DFT results

[r²SCAN+rVV10] a-Te-Se-Si (30 at.% Se and 21 at.% Si, balance Te) (remark: a learned potential made the glass): density ρ = 4.482 g/cm³, modulus of elasticity = 14.9 GPa, average atomic coordination = 2.46, mean bond length = 2.502 Å, energy of formation = -0.122 eV per atom